Q: What does PBEsol give for a nanosheet of GaTe?
A: The average in-plane Young's modulus of the sheet is 58.92 N/m.

Q: What does PBE give for a nanosheet of MoSTe?
A: The average in-plane Young's modulus of the sheet is 103.0 N/m.

Q: What does r2SCAN give for a nanosheet of ZrS2?
A: The average in-plane Young's modulus of the sheet is 79.05 N/m.

Task: estimate the PET-MAD-S 1.6+D3(BJ) (machine-learned potential) result for a sheet of BP.
Answer: average in-plane Young's modulus of the sheet 143.5 N/m

Task: estimate the MACE-MPA-0 (machine-learned potential) result for a sheet of CaO.
Answer: average in-plane Young's modulus of the sheet 128.5 N/m

Q: What does PBE give for a nanosheet of WTe2?
A: The average in-plane Young's modulus of the sheet is 87.13 N/m.

Task: estimate the SevenNet-l3i5 (machine-learned potential) result for a nanosheet of Sb.
Answer: average in-plane Young's modulus of the sheet 20.92 N/m and frequency of the highest optical mode at Γ in the computed cell 144.2 cm-1

Q: What does PET-OMat-S (machine-learned potential) give for a sheet of NbS2?
A: The average in-plane Young's modulus of the sheet is 72.76 N/m.

Q: What does PBE give for a nanosheet of InBiPCl?
A: The average in-plane Young's modulus of the sheet is 36.02 N/m.

Task: estimate the PET-MAD-S 1.6 (machine-learned potential) result for a nanosheet of In2Te3.
Answer: average in-plane Young's modulus of the sheet 56.57 N/m

Q: What does PET-MAD-S 1.6 (machine-learned potential) give for a nanosheet of ordered Sn0.5Ge0.5S2?
A: The average in-plane Young's modulus of the sheet is 71.06 N/m.

Task: estimate the PBEsol result for a sheet of HfSSe.
Answer: average in-plane Young's modulus of the sheet 74.26 N/m